Calculated properties

We ran DFT-PBEsol on FeCoPtNi (space group Pmm2) and found that its softest optical mode frequency at q = 0 (negative if unstable) is 123.0 1/cm.